Simulation summary

formula; space group; theory; transverse elastic wave velocity in the polycrystal [km s⁻¹]; elastic-constant Debye temperature T_D [K]
La2NiSb; Amm2; DFT-PBEsol; 1.826; 204.7